Si dangling-bond defect of the N_2O≡Si type near the interface of Si4O5N2 on Si(001), 1.9 Å into the amorphous Si4O5N2 from interface 1, total charge 0, reaction: Si-H + HF → Si-F + H2 by r²SCAN (remark: one path at one site in one model; not checked against measurements) -> activation barrier in the forward direction 1.62 eV, Ea,rev 2.68 eV, reaction energy, ΔE -1.06 eV
threefold-coordinated Si with two C and one N neighbours and an unpaired dangling bond, near the nitrided SiO2/4H-SiC(11-20) interface, 0.6 Å into the 4H-SiC from interface 2, total charge 0, reaction: Si• + NH3 → Si-NH2 + H by r²SCAN (remark: one path at one site in one model; the bonds that change differ from those named; not checked against measurements) -> activation barrier in the forward direction 1.71 eV, Ea,rev 0.56 eV, reaction energy, ΔE 1.15 eV
a Ga dangling bond (backed by three N) near the interface of Si3N4 on the polar faces of GaN, 0.6 Å into the GaN from interface 1, the Ga face, (0001), of GaN against Si3N4, total charge 0, reaction: Ga-H + HF → Ga-F + H2 by HSE (remark: one path at one site in one model; the start is hardly a minimum; not checked against measurements) -> activation barrier in the forward direction 0.00 eV, reaction energy, ΔE -0.87 eV
As(Ga)3 dangling-bond defect near the GaAs(110)/HfO2 interface, 1.2 Å into the GaAs from interface 2, the lower (110) face of GaAs against HfO2, total charge 0, reaction: As• + H2 → As-H + H by r2SCAN+rVV10 (remark: one path at one site in one model; the released atom ends up bonded, not free; not checked against measurements) -> activation barrier in the forward direction 0.75 eV, Ea,rev 0.77 eV, reaction energy, ΔE -0.02 eV
a regular O atom near the interface of amorphous Al2O3 on amorphous InGa3Zn2O8, 0.4 Å into the amorphous Al2O3 from interface 2, total charge +1, reaction: O-H → H on another O, sought towards the channel's middle by HISS (remark: one path at one site in one model; the start is hardly a minimum; not checked against measurements) -> activation barrier in the forward direction 0.02 eV, reaction energy, ΔE -0.94 eV
SiO2/Si(001) (model 2), Si dangling bond (backed by three Si, a centre of the Pb family) near the interface, 1.2 Å into the Si from interface 2, total charge 0, reaction: Si-H + HF → Si-F + H2 by HISS (remark: one path at one site in one model; more than one step, with one saddle converged; not checked against measurements) -> activation barrier in the forward direction 1.76 eV
an As dangling bond (backed by one As, one Ga and one In) near the interface of Al2O3 on As-terminated In0.5Ga0.5As(001), 1.3 Å into the In0.5Ga0.5As from interface 1, the upper As-terminated (001) face of In0.5Ga0.5As against Al2O3, total charge +1, reaction: As-H + H in a bond of the channel → bare As + H2 by HSE (remark: one path at one site in one model; the bonds that change differ from those named; the reactants have a lower arrangement; not checked against measurements) -> activation barrier in the forward direction 1.81 eV, reaction energy, ΔE 1.08 eV
As_2O≡Ga• centre near the interface of Al2O3 on Ga-terminated GaAs(001), 0.5 Å into the GaAs from interface 2, the lower cation-terminated (001) face of GaAs against Al2O3, total charge +1, reaction: Ga-H + H in a bond of the channel → bare Ga + H2 by HISS (remark: one path at one site in one model; the bonds that change differ from those named; the reactants have a lower arrangement; not checked against measurements) -> activation barrier in the forward direction 0.88 eV, reaction energy, ΔE -0.37 eV
a regular O atom near the interface of amorphous HfO2 on amorphous InGaZn4O7, 0.8 Å into the amorphous HfO2 from interface 2, total charge +1, reaction: O-H → H on another O, sought towards the channel's middle by HISS (remark: one path at one site in one model; an end point may not be fully relaxed; may include a change elsewhere in the stack; not checked against measurements) -> activation barrier in the forward direction 0.19 eV, Ea,rev 0.23 eV, reaction energy, ΔE -0.04 eV
an O vacancy near the interface of amorphous Al2O3 on β-Ga2O3(-201), 6.0 Å into the β-Ga2O3 from interface 1, total charge +1, reaction: H in the O vacancy → the vacancy + H on a nearby anion by HSE (remark: one path at one site in one model; not checked against measurements) -> activation barrier in the forward direction 1.83 eV, Ea,rev 0.75 eV, reaction energy, ΔE 1.09 eV
a-HfO2/a-Al2O3 interface with a nearby oxygen vacancy, 1.9 Å into the amorphous HfO2 from interface 1, total charge 0, reaction: the O vacancy + H2 → 2 H on its cations by HISS (remark: one path at one site in one model; not checked against measurements) -> activation barrier in the forward direction 0.13 eV, Ea,rev 1.49 eV, reaction energy, ΔE -1.36 eV
N dangling bond bonded to three Ga in the Al2O3/Al0.25Ga0.75N(0001) interfacial region, 1.0 Å into the Al0.25Ga0.75N from interface 2, the N face, (000-1), of Al0.25Ga0.75N against Al2O3, total charge 0, reaction: N-H + H′2 → N-H′ + HH′ by r2SCAN+rVV10 (remark: one path at one site in one model; not checked against measurements) -> activation barrier in the forward direction 1.91 eV, Ea,rev 1.91 eV, reaction energy, ΔE 0.00 eV
Si dangling-bond defect backed by Ge, O and Si, one each, near the interface of HfO2/SiO2 on Si0.75Ge0.25(001) strained to Si, 0.6 Å into the Si0.75Ge0.25 from interface 1, the upper (001) face of Si0.75Ge0.25 against SiO2, total charge 0, reaction: Si• + H2 → Si-H + H by LC-ωPBE (remark: one path at one site in one model; the released atom ends up bonded, not free; the same calculation in HSE06 missed its lab check) -> activation barrier in the forward direction 1.15 eV, Ea,rev 1.13 eV, reaction energy, ΔE 0.02 eV
normal Ge–Ge bond close to the interface between a nitrided GeO2 film and a (001)-oriented Ge substrate, 1.1 Å into the Ge from interface 2, total charge 0, reaction: Ge-Ge + H2 → Ge-H + H-Ge by HISS (remark: one path at one site in one model; not checked against measurements) -> activation barrier in the forward direction 2.91 eV, Ea,rev 2.19 eV, reaction energy, ΔE 0.72 eV
normal O site near the interface of an amorphous Al2O3 film on amorphous InGaZnO4, 5.1 Å into the amorphous Al2O3 from interface 1, total charge +1, reaction: O-H → H on another O, sought towards the channel's middle by HSE (remark: one path at one site in one model; not checked against measurements) -> activation barrier in the forward direction 0.57 eV, Ea,rev 0.82 eV, reaction energy, ΔE -0.24 eV
regular Si-O bond near the a-SiO2/a-InGaZnO4 interface, 0.1 Å into the amorphous InGaZnO4 from interface 2, total charge 0, reaction: Si-O + H2 → Si-H + H-O by HISS (remark: one path at one site in one model; an end point may not be fully relaxed; more than one step, with one saddle converged; the path dips below its start; not checked against measurements) -> activation barrier in the forward direction 1.84 eV